Computed values

BaCuSb (P63/mmc), holes by HSE06+SOC => Seebeck coefficient at 300 K (doping 1e+18 per cm³) 21 μV/K, Seebeck coefficient at 300 K (doping 1e+19 per cm³) 65 μV/K, Seebeck coefficient at 300 K (doping 1e+20 per cm³) 35 μV/K